When N-site-doped AlN (P63mc, [Te]/([Te]+[N]) = 2.78%, N_Te = 1.3×10²¹ cm⁻³) (periodic array of neutral dopants, at the undoped r2SCAN lattice, site symmetry m, no spin-orbit coupling) is calculated with HSE06 on r2SCAN geometries (remark: not checked against measurements; the valence band edge is ill-defined), the calculated mean energy of the third-lowest majority-spin impurity band in the gap above the valence band edge is 3.98 eV, the calculated bottom of the third-lowest majority-spin impurity band in the gap (above the valence band edge) is 3.82 eV, the calculated top of the third-lowest majority-spin impurity band in the gap (above the valence band edge) is 4.03 eV, the occupancy of the third-lowest majority-spin impurity band within the band gap is 100 %, the share on Te of the third-lowest majority-spin impurity band in the gap is 1.0 % and the share on Te's neighbors of the third-lowest majority-spin impurity band in the gap is 24 %.